[transition-state theory on r2SCAN+rVV10] bare (0001) face of ruthenium, reaction [C2H3O2]* + HfCp(NMe2)3 → NMe2* + [C2H3O2]Hf(C5H5)(NMe2)2* (HfCp(NMe2)3 = (cyclopentadienyl)tris(dimethylamido)hafnium) at a full inhibitor layer of acetic acid (bound by AcOH → C2H3O2* + ½ H2; 7.6 per nm²), less one molecule per cell,, in-plane cell area 1.57 nm², pressure of the gas 10 Pa (remark: not checked against measurements; from a constrained structure, not a true saddle; with estimated vibrations): log10 of the prefactor of the reaction from the adsorbed state in s⁻¹ (250 °C) = 8.4, log10 of the rate constant of the reaction from the adsorbed state in s⁻¹ (250 °C) = -26.6